Calculated properties

Crystal & Space group & Functional & Remark & Enthalpy of mixing ΔH_mix from the Cmcm end members PtNi2B and PdNi2B [meV/atom] \\
\hline
PdPtNi4B2 & Amm2, No. 38 & AM05 & doubtful: it includes the strain energy of another functional's geometry & -0.955 \\